First-principles data

With hybrid DFT (HSE06), we obtain for N replacing O near the interface of an amorphous HfO2 layer on amorphous InGa3Zn2O8 (at a depth of 1.5 Å in amorphous InGa3Zn2O8 from interface 1, with 2 Ga and 1 Hf nearest neighbors) (remark: one site in one model; a metastable level; the glass itself may hold the carrier; this method missed its lab check) an Et − Ev (0/-1), a-InGa3Zn2O8 of 2.01 eV, a separation between the amorphous InGa3Zn2O8 conduction-band edge and the 0/-1 trap level, EC − Et of 0.85 eV, an Et − Ev (0/-1), a-HfO2 of 1.49 eV and a separation between the amorphous HfO2 conduction-band edge and the 0/-1 trap level, EC − Et of 4.06 eV.